Q: What does r²SCAN give for a neutral O interstitial in VGa2O4 in Imma (28-atom cell)?
A: The largest atomic shift in the host crystal is 0.420 Å.

Task: estimate the optB88-vdW result for Zr substituting for Ti in Nb3TiC2Ge2 in P3m1 (1 in 4).
Answer: mean density of states in a window of roughly ±0.4 eV centred on E_F 0.469 states/eV per atom

Task: estimate the r²SCAN result for a neutral Hf-site vacancy (VHf) (site 3 of 3) in Hf6C5 in R-3m, no. 166 (33 atoms/cell).
Answer: mean density of states in a window of roughly ±0.4 eV centred on E_F 0.317 states/eV per atom

Q: What does HSE give for the (11-20) face of In5As2Sb3 in R-3m, no. 166 (slab thickness = 8.2 Å) (remark: doubtful)?
A: The mean density of states in a window of roughly ±0.2 eV centred on E_F is 0.321 states/eV per atom.